compound, space group, method, remark, net magnetic moment μ [μB per atom]
CoB (cobalt monoboride), "Cmcm, orthorhombic", r2SCAN, -, 0.00
NaMnO2 (sodium manganese dioxide), "Cmcm, orthorhombic", r²SCAN+U+rVV10, -, 0.00
LiTaW2B6, "P-1, triclinic", PBE, -, 0.00
CsAg2As, "I4_1/amd, tetragonal", r2SCAN, -, 0.00
NaCu4O(PO4)2Cl, "P2_1/c, monoclinic", r²SCAN+rVV10, -, 0.00
Ca3MoO6, "R-3, rhombohedral", r²SCANh, -, 0.00
CsMnCu3As2, P-3m1, r²SCAN+rVV10, -, 0.00
Li3Co5O8, "P2/m, monoclinic", r²SCAN+U, -, 0.00
CrSeCl, "P3m1, trigonal", PBE, -, 1.00
Li3Eu3Pb2Bi, P-6m2, r2SCAN, the magnetic order is undecided, 2.34
RbCrS2, R-3m, r²SCAN+rVV10, the magnetic order is undecided, 0.75
Y2Zr3Si4, "P2_1/c, monoclinic", r2SCAN, -, 0.00
Li2CdZnSb2, I-42d, r²SCAN+rVV10, -, 0.00
γ-sodium metaaluminate, -, PBEsol, -, 0.00
Ce2HfB6C3, P6/mmm, r2SCAN, -, 0.00
HfMnB4, "Pbam, orthorhombic", r2SCAN, -, 0.00